Computed values

When LaAsO3(11-1) in P21/m (outermost layer O, subsurface AsO, from the bulk band edges) is calculated with DFT (r2SCAN), the ionization potential is 5.57 eV.
When Ba2Ge2Te5(100) in Pna21 (outermost layer 2 Te, subsurface Ba, from the bulk band edges) is calculated with r²SCAN+rVV10, the ionization potential is 4.40 eV.
When the (001) surface of cesium silver oxide CsAgO in I4/mmm (outermost layer CsAgO, subsurface CsAgO, from the bulk band edges) is calculated with hybrid DFT (HSE06), the ionization potential is 4.45 eV.
We ran hybrid DFT (HSE06) on the (001) surface of calcium selenate (CaSeO4) in I41/a (outermost layer 2 O, subsurface CaSe, from the bulk band edges) and found that its ionization potential is 9.00 eV.
We ran hybrid DFT (HSE06) on the (100) surface of YAlO3 in Cmcm (ending in 2 O over Y, from the bulk band edges) and found that its ionization potential is 6.57 eV.
When the (111) surface of Nd2CoMnO6 in P21/c (ending in O over 3 O, from the bulk band edges) is calculated with r²SCAN+U (remark: 4f levels left out), the ionization potential is 6.02 eV.
When the (011) surface of chalcocyanite (copper(II) sulfate) (outermost layer a half-occupied layer of CuO2, subsurface O, from the bulk band edges) is calculated with DFT (r2SCAN), the ionization potential is 7.64 eV.
When the (10-10) surface of potassium sodium aluminum antimonide K6Na3AlSb4 in P63/mmc (outermost layer 2 Sb, subsurface 2 K, from the bulk band edges) is calculated with hybrid DFT (HSE06), the ionization potential is 3.96 eV.